AlCrO₃ [#161], temperature: 600
functional: Boltzmann equation in r²SCAN+U
remark: without scattering by spins
r2SCAN+U direction-averaged lattice thermal conductivity κ_L at 600 K: 13.7 W/m·K
smallest principal value of the lattice thermal conductivity tensor at 600 K from the Boltzmann transport equation with r²SCAN+U: 13.25 W/m·K
ratio of maximum to minimum directional lattice thermal conductivity at 600 K from the Boltzmann transport equation with r2SCAN+U: 1.10